tetragonal AlB$_3$N$_4$ (P-4m2), (110) biaxial strain, ε = -3%; PBE0@PBE; calculated min. direct gap 5.240 eV
orthorhombic ordered AlP$_{0.25}$As$_{0.75}$ (Pmm2), (001) biaxial strain, ε = +1.5%; HSE06@PBE; calculated min. direct gap 1.954 eV
orthorhombic ordered Sc$_{0.5}$Ga$_{0.5}$N (Pna2$_1$); LDA; calculated min. direct gap 3.170 eV
tetragonal ordered In$_{0.5}$Al$_{0.5}$Sb (P-4m2); HSE06@PBE; calculated min. direct gap 1.066 eV
orthorhombic ordered Hf$_{0.5}$Zr$_{0.5}$O$_2$ (Pmmn); GW (G0W0 from PBE); calculated min. direct gap 5.886 eV
hexagonal ZnSe (P6$_2$22); PBE+D3(BJ); calculated min. direct gap 0.725 eV [experiment: ZnSe (F-43m): band gap 2.7 eV (p-type)]
trigonal SnPb$_2$SeTe$_2$ (P-3m1); PBE0; calculated min. direct gap 1.062 eV
smithsonite (ZnCO$_3$) (R-3c); GLLB-SC; calculated min. direct gap 7.157 eV
tetragonal Ba$_3$ZrSn$_2$O$_9$ (P4/mmm); HSE06@PBE; calculated min. direct gap 3.455 eV
Hf3ZrS8 (C2/m), +3% uniaxial strain along [001]; HSE06@PBE; calculated min. direct gap 1.794 eV
SnSe$_2$, 2D slab; GLLB-SC; calculated min. direct gap 1.860 eV
ScIn3N4 (Pm-3m), +2.4% uniaxial strain along [111]; PBE0 (remark: doubtful: the step to a band edge, which was taken from another method's bands, may not hold here); calculated min. direct gap 2.016 eV
Sc2InYN4 (P2/m); GW (G0W0 from PBE); calculated min. direct gap 1.561 eV
KZnCO3F (P-6m2); r2SCAN; calculated min. direct gap 2.086 eV
α-LiAlO$_2$; GW (G0W0 from PBE); calculated min. direct gap 9.017 eV
tetragonal ordered Zn$_{0.5}$Hg$_{0.5}$S (P-4m2), uniaxial [100] strain of +0.75%; HSE06; calculated min. direct gap 1.629 eV